{"compound": "C10H12N2O10Zn2", "space_group": "P2_1/c, monoclinic", "method": "r²SCAN+rVV10 shifted to the HSE06 gap", "refractive index at long wavelengths": 1.64, "electronic permittivity": 2.68, "refractive index at 589 nm": 1.66, "birefringence at long wavelengths": 0.081, "birefringence at 589 nm": 0.088, "Abbe number": 43}
{"compound": "Ni2ZnP2", "space_group": "C2/m", "method": "r2SCAN", "permittivity at 633 nm (ε1)": 5.6, "permittivity at 633 nm (ε2)": 20}
{"compound": "Ta4BAs", "space_group": "P4/mcc", "method": "r2SCAN", "volume [Å³ per atom]": 15}
{"compound": "KScMo2O8", "space_group": "P-3m1, trigonal", "method": "r²SCAN shifted to the HSE06 gap", "onset of direct absorption at 1 per μm [eV]": 5.35, "calculated onset above band gap [eV]": 0.16, "onset of direct absorption at 10 per μm [eV]": 5.50, "direct absorption at 589 nm [per μm]": 0.00, "efficiency of an ideal solar cell 0.5 μm thick by direct absorption [%]": 0.0}
{"compound": "SnSe", "space_group": "P2_1/m, monoclinic", "method": "r²SCAN + spin-orbit coupling", "valence spin splitting [meV]": 0.00, "valence spin splitting coefficient α [eV Å]": 0.00, "conduction spin splitting [meV]": 0.00, "conduction spin splitting coefficient α [eV Å]": 0.00}
{"compound": "Fr2LiPuBr6", "space_group": "Fm-3m, cubic", "method": "r²SCAN+U", "other spins edge below the valence band top [eV]": 0.89, "other spins edge above the conduction band bottom [eV]": 1.72}
{"compound": "Cs2Cu2ZrTe4", "space_group": "C222", "method": "r²SCAN+rVV10", "distance to the next valence band [eV]": 0.33}
{"compound": "YTa3O9", "space_group": "P1", "method": "r2SCAN", "nearest neighbours (Ta–O) [Å]": 1.88, "nearest neighbours (Y–O) [Å]": 2.30}